First-principles data

| Formula | Symmetry | System | Method | Remark | Result |
|---|---|---|---|---|---|
| rhombohedral Pd₄PtSe₈ | R3̄m | - | MACE-MPA-0 (machine-learned potential) | - | bulk modulus 52 GPa |
| Ti11PdIr4 | Cc | far pair | r2SCAN+SOC | - | density of states within about 0.4 eV of the Fermi level 1.067 states/eV per atom |
| hexagonal Al₅W | P6₃22 | substitutional Hg on the Al site (site 1 of 3), 1 in 30 | PBEsol | - | substitution energy 1.55 eV |
| Mg2Hg4S2TeSe3 | P1 | - | HSE06 | - | elastic Debye temperature 179.6 K |
| tetragonal Al₃Co₄Sc | P4/mmm | neutral Sc vacancy, 32-atom cell | r²SCAN | - | density of states within about 0.4 eV of the Fermi level 0.350 states/eV per atom |
| monoclinic ZrKO₃ | C2/m | - | PBEsol | - | static dielectric constant 13.2 |
| tetragonal SnPt₇Sb₂(100) | I4/mmm | 7.9 Å film | r2SCAN+SOC | - | density of states within about 0.2 eV of the Fermi level 0.466 states/eV per atom |
| tetragonal Al₅CuIr₄(110) | P4/mmm | 8.4 Å film | r²SCAN | - | surface energy 1.93 J/m2 |
| monoclinic AlAg₆(001) | C2/m | 12.6 Å film | r2SCAN+D3(BJ)-ATM | - | work function 4.04 eV |
| Hf3NbMo2N6 | R3 | Ta substituting for Nb, 1 in 4 | PBEsol | - | substitution energy 0.06 eV |
| orthorhombic SrLiAs | Pnma | - | LDA | doubtful: it includes the strain energy of another functional's geometry | formation energy -1.09 eV/atom |
| AlB2-type TiB₂(101̄1) | P6/mmm | 12.1 Å film | BLYP | - | density of states within about 0.2 eV of the Fermi level 0.259 states/eV per atom |
| orthorhombic GaZnNO(010) | Pmc2₁ | 5.6 Å film | HSE12s | - | computed smallest direct gap 3.372 eV |
| YScO3 | Pnma | Re substituting for Sc, 1 in 8 | PBEsol | - | net spin moment of the cell 2 μB |
| CsOsNO3 | Pnma | (010) surface, 7.3 Å film | HSE06 | - | electron affinity 3.38 eV |
| orthorhombic CuAg₂ | Fmmm | - | HSE06 | - | density of states within about 0.2 eV of the Fermi level 0.240 states/eV per atom |
| Pt2Sn3 | P63/mmc | W substituting for Sn (10-fold site), 5.56% W | r²SCAN | - | density of states within about 0.4 eV of the Fermi level 0.354 states/eV per atom |
| monoclinic ordered Sr₀.₅Ca₀.₅O₂ | C2 | substitutional Ba on the Ca site, 1 in 9 | HISS | - | computed widest gap near the Fermi level 6.257 eV; computed gap between filled and empty levels 6.257 eV |
| orthorhombic CuZr₂Ge₄(001) | Cmcm | 3.8 Å film | PBEsol | - | density of states within about 0.2 eV of the Fermi level 0.648 states/eV per atom |
| Al₅Ni | - | film with its surfaces parallel to the (110) planes, about 8 Å thick, with Cu for the outermost Al | PBEsol | - | mean distance to the nearest neighbour 2.419 Å; height between the outermost atoms 5.462 Å; distance from a replaced site to the nearest atom of the rest of the film 2.438 Å |
| hexagonal Cr₆ScGe₆(101̄1) | P6/mmm | 11.5 Å film | BEEF-vdW | doubtful: it includes the strain energy of another functional's geometry | surface energy 1.72 J/m2 |
| rhombohedral Mn₃N₂ | R3̄c | - | r²SCAN | - | volume 10.0 Å³/atom |
| A-type La₂O₃ | - | substitutional Si on the O site (6-fold site), 5.56% Si | RS-DDH | doubtful: the run may have ended in a false, metastable or unconverged electronic or spin state | computed gap between filled and empty levels 0.000 eV |
| orthorhombic Ga₂Pt₄CdMg | Cmmm | - | HSE06 | doubtful: it includes the strain energy of another functional's geometry | formation energy -0.73 eV/atom |